First-principles data

Crystal & Symmetry & System & Method & Remark & Formation energy in the +2 charge state with the Fermi level at the valence band maximum [eV] & Formation energy in the +1 charge state with the Fermi level at the valence band maximum [eV] & Formation energy in the 0 charge state with the Fermi level at the valence band maximum [eV] \\
\hline
Y$_{2}$Te$_{3}$ & R$\bar{3}$m & $\mathrm{v_{Te}}$, site 6c at 0 0 0.22, in the growth that favours it most & r²SCAN+rVV10 with HSE06 band edges & further charges may be stable & 1.17 & 1.85 & 3.19 \\